Simulation summary

| formula | space group | theory | volume [Å³ per atom] |
|---|---|---|---|
| PbZrGeO5 | C2/c | r2SCAN | 14 |
| AlPoBr | P21/c | r²SCAN+rVV10 | 34 |
| LaYbAl3O7 | P21 | r2SCAN | 13 |
| Y2Ir12P7 | P-3 | r2SCAN | 15 |
| CsTl(SH)2 | I4/m | r²SCAN+rVV10 | 23 |
| ScV2Al4 | I4/mmm | r2SCAN | 16 |
| K3NpZr2Te6 | P-1 | r²SCAN+rVV10 | 33 |
| MgRhAu | Cmcm | r2SCAN | 16 |
| CaPt2Si2 | I4/mmm | r2SCAN | 17 |
| CaMgRhIn3 | Pmma | r2SCAN | 22 |
| TiNi3Ga2 | P-3m1 | r2SCAN | 12 |
| Li4TbDy3Te8 | R-3m | r²SCAN+rVV10 | 28 |
| Pt5GeP | P4/mmm | r2SCAN | 15 |
| MnFe2 | I4/mmm | r2SCAN | 12 |
| CaPd2Sn | R-3m | r2SCAN | 21 |
| CsTl2TiBr8 | P2/m | r²SCAN+rVV10 | 32 |
| Na2UB2O7 | C2/c | r2SCAN | 12 |
| Cs2PuI5Cl | I4mm | r²SCAN+rVV10 | 44 |
| Sr2Au3Ge5 | Ibam | r2SCAN | 22 |
| Sc2Rh5Si | Pbam | r2SCAN | 14 |
| Cs2TiO2S | Cmcm | r2SCAN | 23 |
| Nb6MoIr | Amm2 | r2SCAN | 17 |
| Mo3MnB4 | Pm | r2SCAN | 10 |
| Zr2V2FeCo | Amm2 | r2SCAN | 16 |
| RhPt2Zn | P4/mmm | r2SCAN | 14 |
| Pt2AuIn | P4/mmm | r2SCAN | 17 |
| Sr2Ni3PtGe4 | P-4m2 | r2SCAN | 18 |
| Ti2MnCoRh2Al2 | P-4m2 | r2SCAN | 14 |
| Sc12Co5Ga | Immm | r2SCAN | 19 |
| La2ScPd3Sn4 | P-4m2 | r2SCAN | 24 |
| Ti3TeS8 | R-3m | r²SCAN+rVV10 | 21 |
| Y3MgPt8 | R3m | r2SCAN | 18 |